First-principles data

ordered Sn₀.₅Ge₀.₂Si₀.₃ (R3m, #160) | PBE | density of states N(E) averaged over approximately EF ± 0.2 eV: 0.104 states/eV per atom
HfNbGe2 (R-3m) | r2SCAN | density of states N(E) averaged over approximately EF ± 0.2 eV: 0.538 states/eV per atom | average Fermi velocity: 4.141 10⁵ m/s
ZrW2N3 (I4/mmm) | PW91 | density of states N(E) averaged over approximately EF ± 0.2 eV: 0.513 states/eV per atom
Na₂PbGeS₄ (C2/m, #12) | PBEsol | density of states N(E) averaged over approximately EF ± 0.2 eV: 0.242 states/eV per atom
fcc Mo | WC+SOC | density of states N(E) averaged over approximately EF ± 0.2 eV: 1.231 states/eV per atom | average Fermi velocity: 5.478 10⁵ m/s
L12 Ni3Pt (Pm-3m) | revPBE | density of states N(E) averaged over approximately EF ± 0.2 eV: 1.629 states/eV per atom | degree of spin polarisation around EF: -75.92 % | maximum spin magnetic moment on a single atom: 0.752 Bohr magnetons
FeMn2SnO6 (R3) | BLYP (remark: not the ground state) | density of states N(E) averaged over approximately EF ± 0.2 eV: 0.723 states/eV per atom | degree of spin polarisation around EF: -65.47 % | maximum spin magnetic moment on a single atom: 4.409 Bohr magnetons
Li2FeO2 (P-3m1), on the lattice of Li2MnO2 | PBE | density of states N(E) averaged over approximately EF ± 0.2 eV: 0.360 states/eV per atom | degree of spin polarisation around EF: -100 % | maximum spin magnetic moment on a single atom: 3.544 Bohr magnetons
CoNi₃O₄ (cobalt nickel oxide) (Cmmm, #65), +3% [001] uniaxial strain, lateral dimensions fixed | AM05 | density of states N(E) averaged over approximately EF ± 0.2 eV: 1.464 states/eV per atom | degree of spin polarisation around EF: -55.43 % | maximum spin magnetic moment on a single atom: 2.531 Bohr magnetons
PtCo₂NiSi₄ (platinum cobalt nickel silicide) (Pm, #6) | PBEsol | density of states N(E) averaged over approximately EF ± 0.2 eV: 0.278 states/eV per atom
HgMoNSb (P3m1, #156) | r2SCAN | density of states N(E) averaged over approximately EF ± 0.2 eV: 0.471 states/eV per atom | average Fermi velocity: 4.814 10⁵ m/s
SrSi (strontium silicide) (Cmcm, #63), same cell size and shape as CaSi | PBE | density of states N(E) averaged over approximately EF ± 0.2 eV: 0.343 states/eV per atom | average Fermi velocity: 3.608 10⁵ m/s
CuCdInO₃ (copper cadmium indium oxide) (P3m1, #156), at 5 GPa | r2SCAN | density of states N(E) averaged over approximately EF ± 0.2 eV: 0.353 states/eV per atom
Mn2Fe3Co3 (Pmm2) | PBEsol (remark: doubtful) | density of states N(E) averaged over approximately EF ± 0.2 eV: 1.233 states/eV per atom | degree of spin polarisation around EF: 19.78 % | maximum spin magnetic moment on a single atom: 1.474 Bohr magnetons
SnSiGe2 (R3m), +3% biaxial strain in the (0001) plane | LDA | density of states N(E) averaged over approximately EF ± 0.2 eV: 0.081 states/eV per atom | strain energy per atom: 19.46 meV per atom | average in-plane stress (tensile positive): 4.117 GPa
WC-type NbN (P-6m2), -1% uniaxial strain along [0001] | PBE | density of states N(E) averaged over approximately EF ± 0.2 eV: 0.124 states/eV per atom
ordered W₀.₅Mo₀.₅ (Imma, #74), +2.4% uniaxial strain parallel to [010] | LDA | density of states N(E) averaged over approximately EF ± 0.2 eV: 0.548 states/eV per atom
Al₄SbN₃ (Cm, #8) | optB88-vdW | density of states N(E) averaged over approximately EF ± 0.2 eV: 0.255 states/eV per atom
WMo₂ intermetallic (P3̄m1, #164), -1% (0001) biaxial strain | LDA | density of states N(E) averaged over approximately EF ± 0.2 eV: 0.565 states/eV per atom | average Fermi velocity: 7.723 10⁵ m/s | average in-plane stress (tensile positive): -4.712 GPa
B2 SiCo | r2SCAN | density of states N(E) averaged over approximately EF ± 0.2 eV: 0.319 states/eV per atom | average Fermi velocity: 3.904 10⁵ m/s | degree of spin polarisation around EF: -44.23 % | maximum spin magnetic moment on a single atom: 0.964 Bohr magnetons
W₄VN₅ (tungsten vanadium nitride) (I4/m, #87) | r2SCAN | density of states N(E) averaged over approximately EF ± 0.2 eV: 0.438 states/eV per atom | degree of spin polarisation around EF: 54.85 % | maximum spin magnetic moment on a single atom: 2.053 Bohr magnetons
ZnSiBi2 (P3m1) | PBE | density of states N(E) averaged over approximately EF ± 0.2 eV: 0.336 states/eV per atom | average Fermi velocity: 4.026 10⁵ m/s
FePdCo2 (I4/mmm), +2.4% biaxial strain in the (001) plane | WC | density of states N(E) averaged over approximately EF ± 0.2 eV: 1.069 states/eV per atom | average Fermi velocity: 3.045 10⁵ m/s | degree of spin polarisation around EF: -71.81 % | maximum spin magnetic moment on a single atom: 2.800 Bohr magnetons
V₂N (vanadium nitride) (R3̄m, #166) | r2SCAN | density of states N(E) averaged over approximately EF ± 0.2 eV: 0.747 states/eV per atom | average Fermi velocity: 3.189 10⁵ m/s
Ni₆Si₂Ge (P6̄, #174), at 5 GPa | PBEsol | density of states N(E) averaged over approximately EF ± 0.2 eV: 0.338 states/eV per atom
BaZn₂PAs (P4mm, #99) | BLYP | density of states N(E) averaged over approximately EF ± 0.2 eV: 0.041 states/eV per atom
Ti₂CuAl intermetallic (Cmmm, #65), +3.6% [100] uniaxial strain, lateral dimensions fixed | rev-vdW-DF2 | density of states N(E) averaged over approximately EF ± 0.2 eV: 1.149 states/eV per atom | average Fermi velocity: 2.734 10⁵ m/s
ordered TaSi₀.₅Ge₀.₅ (Pmmm, #47) | vdW-DF-cx | density of states N(E) averaged over approximately EF ± 0.2 eV: 0.432 states/eV per atom
NbMo₂Se₄ (niobium molybdenum selenide) (C2/m, #12), +3% uniaxial strain parallel to [001] | r2SCAN | density of states N(E) averaged over approximately EF ± 0.2 eV: 0.458 states/eV per atom
Ta₂MoVC₄ (tantalum molybdenum vanadium carbide) (C2/m, #12), (001) biaxial strain, ε∥ = +2%, ε⊥ = 0 | RPBE | density of states N(E) averaged over approximately EF ± 0.2 eV: 0.419 states/eV per atom
rock-salt SnAs, at 3 GPa | PBE+D3(BJ) | density of states N(E) averaged over approximately EF ± 0.2 eV: 0.300 states/eV per atom | average Fermi velocity: 15.41 10⁵ m/s
BaTaO₃ (barium tantalum oxide) (Pm3̄m, #221) | LDA | density of states N(E) averaged over approximately EF ± 0.2 eV: 0.225 states/eV per atom | isotropic shear modulus μ (Hill approximation): 105.8 GPa | VRH Young's modulus: 271.7 GPa | c11: 414.0 GPa | c12: 108.6 GPa | c44: 82.40 GPa